formula, symmetry, system, functional, result
HgBi2 intermetallic, P-3m1, "(10-10)-oriented surface, 11.7 Å film", HISS+SOC, DOS within ~0.2 eV of E_F 0.356 states/eV per atom
vanadium carbide (V3C), Pmmn, "(100)-oriented surface, 6.2 Å film", r2SCAN+D3(BJ), DOS within ~0.2 eV of E_F 0.674 states/eV per atom; spin polarization near the Fermi level -23.69 %; max. atomic spin moment m_s 1.330 μB